Simulation summary

[DFT-LDA] (100) Al2Ti surface (Pmmn, orthorhombic), 7.7 Å thin film: work function = 3.58 eV
[HSE] (101) AlPd2Pt surface (I4/mcm, tetragonal), 6.7 Å thin film: work function = 4.96 eV
[TM] HfTi3C2As2 (P3m1), (11-20) surface, 8.0 Å film: work function = 4.19 eV
[r²SCAN] ZnSr2PAs, (100) film, approximately 14 Å thick, indexed in the ordered unit cell, with Bi on the outermost P sites: work function = 3.24 eV
[GGA-PBEsol] Zn5Ir2La5, (100) film, approximately 12 Å thick, indexed in the ordered unit cell, with Sc on the outermost La sites: work function = 3.14 eV
[r²SCAN] (110) Al2NiIr2Ru3 surface (P4/mmm, tetragonal), 7.7 Å thin film: work function = 5.05 eV
[HISS] Hf2Au3 (I4/mmm), (110) surface, 7.3 Å film: work function = 4.52 eV
[GGA-PBEsol] Ru2WV3, (010) film, ~13 Å thick ({110} of the parent cubic lattice): work function = 4.86 eV